Calculated properties

We ran HSE06+D3 on trigonal zirconium platinum sulfide (Zr2PtS6) (P-3m1, #164) (+3% [1-100] uniaxial strain) and found that its mean strain normal to the load axis is -0.636 %. We ran GGA-PBEsol on Pd4Ni (I4/mmm) (-1% uniaxial strain along [110]) and found that its mean strain normal to the load axis is 0.406 %. We ran r²SCAN on tetragonal PdPtNi2GeSi (P4mm, #99) (-1.6% [110] uniaxial strain) and found that its mean strain normal to the load axis is 0.466 %. When 1T-NbTe2 (P-3m1, #164) (-1% [1-100] uniaxial strain) is calculated with r²SCAN+D3(BJ), the mean strain normal to the load axis is 0.260 %. When GeS2 (I-42d) (-1.2% uniaxial strain along [110]) is calculated with r²SCAN, the mean strain normal to the load axis is 0.291 %. When rhombohedral bismuth sulfide (Bi2S3) (R-3c, #167) (+0.8% [0001] uniaxial strain) is calculated with HSE, the mean strain normal to the load axis is -0.340 %. When rhombohedral lead tin telluride (PbSnTe2) (R3m, #160) (-1.2% [1-100] uniaxial strain) is calculated with HSE, the mean strain normal to the load axis is 0.411 %. When tetragonal Cu2CdGeTe4 (I-42m, #121) (+1.6% [001] uniaxial strain) is calculated with r²SCAN, the mean strain normal to the load axis is -0.574 %. We ran r²SCAN+D3(BJ) on trigonal ZrSn2S2Se4 (P3m1, #156) (+1.2% [0001] uniaxial strain) and found that its mean strain normal to the load axis is -0.063 %. We ran r²SCAN on β-Sn (I41/amd, #141) (+0.5% [001] uniaxial strain) and found that its mean strain normal to the load axis is -0.139 %. When trigonal magnesium cadmium telluride (MgCd3Te4) (P3m1, #156) (+1% [1-100] uniaxial strain) is calculated with HSE, the mean strain normal to the load axis is -0.326 %. We ran r²SCAN on tetragonal LuNi2B2C (I4/mmm, #139) (+1% [001] uniaxial strain) and found that its mean strain normal to the load axis is -0.258 %. We ran r²SCAN on tetragonal NaBaSF (P4/nmm, #129) (+3.6% [001] uniaxial strain) and found that its mean strain normal to the load axis is -1.001 %. When wurtzite CdSe (P63mc, #186) (-1.5% [11-20] uniaxial strain) is calculated with r²SCAN, the mean strain normal to the load axis is 0.536 %. We ran r²SCAN on tetragonal ScSbSe (P4/nmm, #129) (+1.5% [001] uniaxial strain) and found that its mean strain normal to the load axis is -0.189 %. We ran r²SCAN+D3(BJ) on PtSeTe (P-3m1) (-1.5% uniaxial strain along [1-100]) and found that its mean strain normal to the load axis is 0.679 %. When rhombohedral InAl4P4Sb (R3m, #160) (+3% [11-20] uniaxial strain) is calculated with r²SCAN, the mean strain normal to the load axis is -0.756 %. We ran r²SCAN on LaRu2Si2N (I4/mmm) (+3% uniaxial strain along [110]) and found that its mean strain normal to the load axis is -0.872 %. When α-Ti (-2.4% [1-100] uniaxial strain) is calculated with GGA-PBEsol, the mean strain normal to the load axis is 0.766 %. When tetragonal Sr2MnO2Cl2 (I4/mmm, #139) (-0.8% [001] uniaxial strain) is calculated with r²SCAN, the mean strain normal to the load axis is 0.119 %. When Mg2ZrN2 (P-3m1) (-3% uniaxial strain along [0001]) is calculated with r²SCAN, the mean strain normal to the load axis is 0.265 %. We ran HSE on trigonal SrBeSbH (P3m1, #156) (+1.5% [0001] uniaxial strain) and found that its mean strain normal to the load axis is -0.214 %. We ran GGA-PBEsol on tetragonal Bi2O2Se (I4/mmm, #139) (+1.5% [001] uniaxial strain) and found that its mean strain normal to the load axis is -0.282 %. When Ga6P2AsSb3 (P3m1) (+2.4% uniaxial strain along [0001]) is calculated with r²SCAN, the mean strain normal to the load axis is -0.397 %.